Computed values

Crystal	Symmetry	System	Theory	Result
ScHf$_{8}$TiN$_{12}$(132)	C2/m	slab: large	learned potential, on a structure that it relaxed and DFT didn't	adsorption energy of H by a learned potential, on a structure that it relaxed and DFT didn't -0.14 eV; adsorption energy of S by a learned potential, on a structure that it relaxed and DFT didn't -1.28 eV; adsorption energy of H less that of S by a learned potential, on a structure that it relaxed and DFT didn't 1.14 eV
PdZn$_{3}$(112)	I4/mmm	slab: large	learned potential, on a structure that it relaxed and DFT didn't	adsorption energy of H by a learned potential, on a structure that it relaxed and DFT didn't -0.03 eV; adsorption energy of CO by a learned potential, on a structure that it relaxed and DFT didn't -0.54 eV; adsorption energy of H less that of CO by a learned potential, on a structure that it relaxed and DFT didn't 0.52 eV
LiHf$_{2}$S$_{4}$(100)	Fd$\bar{3}$m	-	learned potential, on a structure that it relaxed and DFT didn't	adsorption energy of H by a learned potential, on a structure that it relaxed and DFT didn't 0.29 eV; adsorption energy of S by a learned potential, on a structure that it relaxed and DFT didn't 0.72 eV; adsorption energy of H less that of S by a learned potential, on a structure that it relaxed and DFT didn't -0.43 eV
MoFe17NiAs10	P2	(010) surface, slab: large	learned potential, on a structure that it relaxed and DFT didn't	adsorption energy of H by a learned potential, on a structure that it relaxed and DFT didn't -0.35 eV; adsorption energy of S by a learned potential, on a structure that it relaxed and DFT didn't -0.86 eV; adsorption energy of H less that of S by a learned potential, on a structure that it relaxed and DFT didn't 0.51 eV
rutile NbO$_{2}$(100)	P4$_{2}$/mnm	slab: large	learned potential, on a structure that it relaxed and DFT didn't	adsorption energy of H by a learned potential, on a structure that it relaxed and DFT didn't 0.56 eV
Cu$_{14}$Ni$_{2}$Te$_{15}$(001)	Pm	slab: large	learned potential, on a structure that it relaxed and DFT didn't	adsorption energy of H by a learned potential, on a structure that it relaxed and DFT didn't -0.28 eV; adsorption energy of S by a learned potential, on a structure that it relaxed and DFT didn't -1.63 eV; adsorption energy of H less that of S by a learned potential, on a structure that it relaxed and DFT didn't 1.36 eV
L21 YAu$_{2}$In(110)	-	slab: large	learned potential, on a structure that it relaxed and DFT didn't	adsorption energy of H by a learned potential, on a structure that it relaxed and DFT didn't -0.30 eV; adsorption energy of S by a learned potential, on a structure that it relaxed and DFT didn't -2.46 eV; adsorption energy of H less that of S by a learned potential, on a structure that it relaxed and DFT didn't 2.15 eV
Ir$_{3}$Pd$_{13}$Sb$_{16}$(20$\bar{2}$1)	P$\bar{3}$m1	-	learned potential, on a structure that it relaxed and DFT didn't	adsorption energy of H by a learned potential, on a structure that it relaxed and DFT didn't -0.28 eV